Calculated properties

Q: What does DFT (r2SCAN) give for MgSc2O4 (magnesium scandium oxide) (space group #227)?
A: The a-axis lattice thermal conductivity at 600 K (r2SCAN, phonon BTE) is 10.25 W/(m·K), the lattice contribution to the thermal conductivity along b at 600 K (Boltzmann transport, r2SCAN meta-GGA) is 10.25 W/(m·K), the c-axis κ_lat at 600 K from first-principles Boltzmann transport (r²SCAN) is 10.25 W/(m·K), the phonon mean free path at 50% cumulative lattice thermal conductivity at 600 K (BTE, r2SCAN) is 46.0 nm, the mean κ_lat at 600 K with no phonon–isotope scattering (r2SCAN phonon BTE) is 10.33 W/(m·K) and the 4ph scattering rate Γ_4ph normalised by the total rate for heat-carrying modes at 600 K (BTE with r2SCAN force constants) is 6.9 %.

Q: What does DFT (r2SCAN) give for CaFe2O4-type MgAl2O4?
A: The a-axis lattice thermal conductivity at 600 K (r2SCAN, phonon BTE) is 3.48 W/(m·K), the lattice contribution to the thermal conductivity along b at 600 K (Boltzmann transport, r2SCAN meta-GGA) is 8.39 W/(m·K), the c-axis κ_lat at 600 K from first-principles Boltzmann transport (r²SCAN) is 3.88 W/(m·K), the phonon mean free path at 50% cumulative lattice thermal conductivity at 600 K (BTE, r2SCAN) is 2.9 nm, the mean κ_lat at 600 K with no phonon–isotope scattering (r2SCAN phonon BTE) is 5.27 W/(m·K) and the 4ph scattering rate Γ_4ph normalised by the total rate for heat-carrying modes at 600 K (BTE with r2SCAN force constants) is 17.6 %.

Q: What does DFT (r2SCAN) give for HfGeO4 (space group I41/a)?
A: The a-axis lattice thermal conductivity at 600 K (r2SCAN, phonon BTE) is 6.83 W/(m·K), the lattice contribution to the thermal conductivity along b at 600 K (Boltzmann transport, r2SCAN meta-GGA) is 6.83 W/(m·K), the c-axis κ_lat at 600 K from first-principles Boltzmann transport (r²SCAN) is 5.06 W/(m·K), the phonon mean free path at 50% cumulative lattice thermal conductivity at 600 K (BTE, r2SCAN) is 24.5 nm, the mean κ_lat at 600 K with no phonon–isotope scattering (r2SCAN phonon BTE) is 6.27 W/(m·K) and the 4ph scattering rate Γ_4ph normalised by the total rate for heat-carrying modes at 600 K (BTE with r2SCAN force constants) is 4.0 %.

Task: estimate the DFT (r2SCAN) result for MgHfO3 (magnesium hafnium oxide) (space group #161).
Answer: a-axis lattice thermal conductivity at 600 K (r2SCAN, phonon BTE) 5.16 W/(m·K), lattice contribution to the thermal conductivity along b at 600 K (Boltzmann transport, r2SCAN meta-GGA) 5.16 W/(m·K), c-axis κ_lat at 600 K from first-principles Boltzmann transport (r²SCAN) 5.98 W/(m·K), phonon mean free path at 50% cumulative lattice thermal conductivity at 600 K (BTE, r2SCAN) 29.5 nm, mean κ_lat at 600 K with no phonon–isotope scattering (r2SCAN phonon BTE) 5.45 W/(m·K) and 4ph scattering rate Γ_4ph normalised by the total rate for heat-carrying modes at 600 K (BTE with r2SCAN force constants) 8.0 %